Simulation summary

According to PBE, orthorhombic PdNi4Si10 (space group Immm, No. 71) has a theoretical density of 4.905 g/cm^3, a nearest-neighbor distance averaged over all atoms of 2.372 Å, a lattice parameter a of 3.879 Å, a cell parameter along the b axis of 5.590 Å, a lattice constant c of 19.42 Å and a ⟨d⟩ from the Pd site to its 8 NNs of 2.487 Å.
At the PBEsol level, orthorhombic Hf3NbN4 (space group Cmmm, No. 65) shows a lowest optical phonon frequency at Γ (imaginary shown as negative) of 98.55 cm-1.
According to r²SCAN, orthorhombic ordered InP0.4As0.6 (space group Imm2, No. 44) has an electron band mass of 0.03 m0.
At the PBE level, IrAgCuAl9 (space group P4mm) shows a ΔHf of -0.14 eV atom⁻¹.
According to SCAN, CsCl-type IrAl (at 2.5 GPa) has an average DOS within approximately ±0.2 eV of the Fermi level of 0.208 states/eV per atom and a mean Fermi speed of 4.770 10⁵ m/s.
At the PET-MAD-S 1.6+D3(BJ) (machine-learned potential) level, Bi4SSe3I4 (space group Pm) shows a bulk modulus K of 19 GPa.
At the PW91 level, HfMoN2 (space group P-3m1) (+2% biaxial strain in the (0001) plane) shows an average DOS within approximately ±0.2 eV of the Fermi level of 0.317 states/eV per atom and a mean Fermi speed of 3.767 10⁵ m/s.
At the PET-OMat-S (machine-learned potential) level, tetragonal GeHf5N8 (space group I-4, No. 82) shows a lowest optical phonon frequency at Γ (imaginary shown as negative) of 69.47 cm-1.
At the LDA level, monoclinic ordered GeS0.25Se0.75 (space group Pm, No. 6) shows a computed Eg^dir of 0.823 eV.
At the PBE level, sulvanite-type copper niobium sulfide shows a computed bandgap of 1.67 eV.
According to GFN1-xTB (tight binding), orthorhombic Ga6P5As (space group Pmm2, No. 25) (+1.6% biaxial strain in the (100) plane, other dimensions held) has a strain energy per atom of 5.649 meV atom⁻¹ and an average in-plane stress (tensile positive) of 2.401 GPa.
At the PBE+D3(BJ) level, tetragonal Sr2PbSnF8 (space group P4mm, No. 99) shows an atomic volume of 16.3 A^3/atom.